Calculated properties

SrYAl3O7 (strontium yttrium aluminum oxide) (Cmm2)
functional: r²SCAN
bulk/shear modulus ratio: 2.03
longitudinal sound velocity: 7.06 km s⁻¹
transverse acoustic velocity: 3.85 km s⁻¹
Debye sound velocity v_D: 4.29 km s⁻¹
Θ_D: 545 K
κ_L,min: 1.5 W/(m·K)

CuMgSe2O8 (P21/c)
functional: r²SCAN
bulk/shear modulus ratio: 1.58
longitudinal sound velocity: 5.15 km s⁻¹
transverse acoustic velocity: 3.02 km s⁻¹
Debye sound velocity v_D: 3.35 km s⁻¹
Θ_D: 428 K
κ_L,min: 1.2 W/(m·K)

Sr3As2O (Pbam)
functional: r²SCAN+rVV10
bulk/shear modulus ratio: 1.52
longitudinal sound velocity: 4.33 km s⁻¹
transverse acoustic velocity: 2.56 km s⁻¹
Debye sound velocity v_D: 2.84 km s⁻¹
Θ_D: 291 K
κ_L,min: 0.63 W/(m·K)

La-Au-Zn compound LaAuZn (P-6m2)
functional: r²SCAN
remark: metallic, and in good metals electrons carry most of the heat
bulk/shear modulus ratio: 4.28
longitudinal sound velocity: 3.13 km s⁻¹
transverse acoustic velocity: 1.32 km s⁻¹
Debye sound velocity v_D: 1.49 km s⁻¹
Θ_D: 155 K
κ_L,min: 0.39 W/(m·K)

BaMgZn2Si2 (P-3m1)
functional: r²SCAN
remark: metallic, and in good metals electrons carry most of the heat
bulk/shear modulus ratio: 1.63
longitudinal sound velocity: 4.83 km s⁻¹
transverse acoustic velocity: 2.81 km s⁻¹
Debye sound velocity v_D: 3.11 km s⁻¹
Θ_D: 335 K
κ_L,min: 0.76 W/(m·K)

Sr4LaMn5O13 (strontium lanthanum manganese oxide) (Pm)
functional: r²SCAN+U
bulk/shear modulus ratio: 1.66
longitudinal sound velocity: 6.57 km s⁻¹
transverse acoustic velocity: 3.80 km s⁻¹
Debye sound velocity v_D: 4.22 km s⁻¹
Θ_D: 540 K
κ_L,min: 1.5 W/(m·K)

Ca5Pd4In (P4/mmm)
functional: r²SCAN
remark: metallic, and in good metals electrons carry most of the heat
bulk/shear modulus ratio: 2.65
longitudinal sound velocity: 3.89 km s⁻¹
transverse acoustic velocity: 1.95 km s⁻¹
Debye sound velocity v_D: 2.18 km s⁻¹
Θ_D: 229 K
κ_L,min: 0.54 W/(m·K)

Li2ZrSe3 (lithium zirconium selenide) (C2/m)
functional: r²SCAN
bulk/shear modulus ratio: 1.53
longitudinal sound velocity: 4.17 km s⁻¹
transverse acoustic velocity: 2.46 km s⁻¹
Debye sound velocity v_D: 2.73 km s⁻¹
Θ_D: 296 K
κ_L,min: 0.67 W/(m·K)

Ca2NiGe (calcium nickel germanide) (R3m)
functional: r²SCAN+rVV10
remark: metallic, and in good metals electrons carry most of the heat
bulk/shear modulus ratio: 2.24
longitudinal sound velocity: 3.98 km s⁻¹
transverse acoustic velocity: 2.11 km s⁻¹
Debye sound velocity v_D: 2.35 km s⁻¹
Θ_D: 234 K
κ_L,min: 0.51 W/(m·K)

MnI2O6 (P21)
functional: r²SCAN
bulk/shear modulus ratio: 1.61
longitudinal sound velocity: 3.44 km s⁻¹
transverse acoustic velocity: 2.00 km s⁻¹
Debye sound velocity v_D: 2.22 km s⁻¹
Θ_D: 266 K
κ_L,min: 0.67 W/(m·K)

Zr4TiN5 (zirconium titanium nitride) (I4/m)
functional: r²SCAN
remark: metallic, and in good metals electrons carry most of the heat
bulk/shear modulus ratio: 1.67
longitudinal sound velocity: 8.28 km s⁻¹
transverse acoustic velocity: 4.78 km s⁻¹
Debye sound velocity v_D: 5.31 km s⁻¹
Θ_D: 698 K
κ_L,min: 1.9 W/(m·K)

C7H7KO6S (P-1)
functional: r²SCAN+rVV10
bulk/shear modulus ratio: 2.73
longitudinal sound velocity: 3.84 km s⁻¹
transverse acoustic velocity: 1.91 km s⁻¹
Debye sound velocity v_D: 2.14 km s⁻¹
Θ_D: 292 K
κ_L,min: 0.89 W/(m·K)

La-Pd-Al-Sn compound La2Pd4AlSn (P-3m1)
functional: r²SCAN
remark: metallic, and in good metals electrons carry most of the heat
bulk/shear modulus ratio: 2.96
longitudinal sound velocity: 3.97 km s⁻¹
transverse acoustic velocity: 1.91 km s⁻¹
Debye sound velocity v_D: 2.15 km s⁻¹
Θ_D: 230 K
κ_L,min: 0.56 W/(m·K)

FeGa2VO6 (iron gallium vanadium oxide) (C2/c)
functional: r²SCAN+U
bulk/shear modulus ratio: 2.48
longitudinal sound velocity: 7.12 km s⁻¹
transverse acoustic velocity: 3.65 km s⁻¹
Debye sound velocity v_D: 4.08 km s⁻¹
Θ_D: 547 K
κ_L,min: 1.6 W/(m·K)

Ba-La-Pd-Ga compound BaLaPd2Ga2 (P-3m1)
functional: r²SCAN
remark: metallic, and in good metals electrons carry most of the heat
bulk/shear modulus ratio: 5.49
longitudinal sound velocity: 3.31 km s⁻¹
transverse acoustic velocity: 1.27 km s⁻¹
Debye sound velocity v_D: 1.44 km s⁻¹
Θ_D: 146 K
κ_L,min: 0.38 W/(m·K)

Sc-Mg compound ScMg3 (P4/mmm)
functional: r²SCAN
remark: metallic, and in good metals electrons carry most of the heat
bulk/shear modulus ratio: 1.87
longitudinal sound velocity: 5.93 km s⁻¹
transverse acoustic velocity: 3.31 km s⁻¹
Debye sound velocity v_D: 3.69 km s⁻¹
Θ_D: 386 K
κ_L,min: 0.86 W/(m·K)

Sr2MoO4 (strontium molybdenum oxide) (Immm)
functional: r²SCAN+U
remark: metallic, and in good metals electrons carry most of the heat
bulk/shear modulus ratio: 1.89
longitudinal sound velocity: 6.59 km s⁻¹
transverse acoustic velocity: 3.67 km s⁻¹
Debye sound velocity v_D: 4.08 km s⁻¹
Θ_D: 501 K
κ_L,min: 1.3 W/(m·K)

BaB2Se4 (I4/m)
functional: r²SCAN
bulk/shear modulus ratio: 3.13
longitudinal sound velocity: 2.87 km s⁻¹
transverse acoustic velocity: 1.36 km s⁻¹
Debye sound velocity v_D: 1.53 km s⁻¹
Θ_D: 157 K
κ_L,min: 0.37 W/(m·K)

Ag-Au-In compound Ag2Au7In2 (Immm)
functional: r²SCAN
remark: metallic, and in good metals electrons carry most of the heat
bulk/shear modulus ratio: 5.39
longitudinal sound velocity: 3.17 km s⁻¹
transverse acoustic velocity: 1.22 km s⁻¹
Debye sound velocity v_D: 1.39 km s⁻¹
Θ_D: 155 K
κ_L,min: 0.44 W/(m·K)

Nb-Mn-Sn compound Nb2Mn3Sn (P63/mmc)
functional: r²SCAN
remark: metallic, and in good metals electrons carry most of the heat
bulk/shear modulus ratio: 1.48
longitudinal sound velocity: 5.36 km s⁻¹
transverse acoustic velocity: 3.20 km s⁻¹
Debye sound velocity v_D: 3.54 km s⁻¹
Θ_D: 416 K
κ_L,min: 1.0 W/(m·K)

Mn5PdS8 (manganese palladium sulfide) (F-43m)
functional: r²SCAN
remark: metallic, and in good metals electrons carry most of the heat
bulk/shear modulus ratio: 3.61
longitudinal sound velocity: 5.04 km s⁻¹
transverse acoustic velocity: 2.27 km s⁻¹
Debye sound velocity v_D: 2.56 km s⁻¹
Θ_D: 289 K
κ_L,min: 0.77 W/(m·K)

Ca-Ni-Al compound Ca3Ni2Al7 (R-3m)
functional: r²SCAN
remark: metallic, and in good metals electrons carry most of the heat
bulk/shear modulus ratio: 1.41
longitudinal sound velocity: 6.77 km s⁻¹
transverse acoustic velocity: 4.09 km s⁻¹
Debye sound velocity v_D: 4.52 km s⁻¹
Θ_D: 507 K
κ_L,min: 1.2 W/(m·K)

ZnK2Si2O6 (C2221)
functional: r²SCAN
bulk/shear modulus ratio: 1.76
longitudinal sound velocity: 5.63 km s⁻¹
transverse acoustic velocity: 3.20 km s⁻¹
Debye sound velocity v_D: 3.56 km s⁻¹
Θ_D: 437 K
κ_L,min: 1.1 W/(m·K)

K4Mg3MnF12 (potassium magnesium manganese fluoride) (Im-3m)
functional: r²SCAN+U
bulk/shear modulus ratio: 1.69
longitudinal sound velocity: 6.49 km s⁻¹
transverse acoustic velocity: 3.73 km s⁻¹
Debye sound velocity v_D: 4.14 km s⁻¹
Θ_D: 523 K
κ_L,min: 1.4 W/(m·K)

In2MnTeO8 (Cmmm)
functional: r²SCAN+U
bulk/shear modulus ratio: 2.19
longitudinal sound velocity: 6.72 km s⁻¹
transverse acoustic velocity: 3.58 km s⁻¹
Debye sound velocity v_D: 4.00 km s⁻¹
Θ_D: 524 K
κ_L,min: 1.5 W/(m·K)

Sc4AsP2S (P2/m)
functional: r²SCAN
remark: metallic, and in good metals electrons carry most of the heat
bulk/shear modulus ratio: 1.42
longitudinal sound velocity: 7.14 km s⁻¹
transverse acoustic velocity: 4.31 km s⁻¹
Debye sound velocity v_D: 4.76 km s⁻¹
Θ_D: 532 K
κ_L,min: 1.2 W/(m·K)

Ba4ZrN4 (barium zirconium nitride) (P-1)
functional: r²SCAN
bulk/shear modulus ratio: 2.81
longitudinal sound velocity: 3.83 km s⁻¹
transverse acoustic velocity: 1.88 km s⁻¹
Debye sound velocity v_D: 2.11 km s⁻¹
Θ_D: 223 K
κ_L,min: 0.53 W/(m·K)

Cu2BeSiS4 (I-42m)
functional: r²SCAN
bulk/shear modulus ratio: 2.07
longitudinal sound velocity: 6.50 km s⁻¹
transverse acoustic velocity: 3.52 km s⁻¹
Debye sound velocity v_D: 3.93 km s⁻¹
Θ_D: 459 K
κ_L,min: 1.2 W/(m·K)

CaPd2InGa (P4/nmm)
functional: r²SCAN
remark: metallic, and in good metals electrons carry most of the heat
bulk/shear modulus ratio: 5.51
longitudinal sound velocity: 3.88 km s⁻¹
transverse acoustic velocity: 1.48 km s⁻¹
Debye sound velocity v_D: 1.68 km s⁻¹
Θ_D: 183 K
κ_L,min: 0.51 W/(m·K)

BaZnCo2F8 (barium zinc cobalt fluoride) (P-1)
functional: r²SCAN+U
bulk/shear modulus ratio: 2.24
longitudinal sound velocity: 4.29 km s⁻¹
transverse acoustic velocity: 2.27 km s⁻¹
Debye sound velocity v_D: 2.54 km s⁻¹
Θ_D: 311 K
κ_L,min: 0.83 W/(m·K)

CaSnTe2 (P4/mmm)
functional: r²SCAN+rVV10
bulk/shear modulus ratio: 1.69
longitudinal sound velocity: 3.85 km s⁻¹
transverse acoustic velocity: 2.21 km s⁻¹
Debye sound velocity v_D: 2.46 km s⁻¹
Θ_D: 230 K
κ_L,min: 0.46 W/(m·K)

HfNbB3 (hafnium niobium boride) (Cmcm)
functional: r²SCAN
remark: metallic, and in good metals electrons carry most of the heat
bulk/shear modulus ratio: 1.15
longitudinal sound velocity: 7.72 km s⁻¹
transverse acoustic velocity: 4.90 km s⁻¹
Debye sound velocity v_D: 5.39 km s⁻¹
Θ_D: 733 K
κ_L,min: 2.0 W/(m·K)